| Crystal | Symmetry | System | Functional | Calculated bandgap [eV] |
|---|---|---|---|---|
| CN4Ta2V3 | P3m1 | - | AM05 | 0.0 |
| ordered In0.2Ga0.8P0.6As0.4 | R3m | uniaxial strain ∥ [11-20]: +0.5% | DFT-r2SCAN | 1.2 |
| P2Si2TaV | P4mm | - | MN12-SX | 0.0 |
| CuIrLaZn | R3m | - | DFT-PBEsol | 0.0 |
| Li3Sr3P2Sb | P-62m | - | SCAN | 1.5 |
| In4Pt3 | R-3m | - | OFR2 | 0.0 |
| W2Cr3Fe | Amm2 | - | AM05 | 0.0 |
| zinc metasilicate ilmenite | - | uniaxial strain ∥ [1-100]: -0.75% | DFT-HSE06 | 5.9 |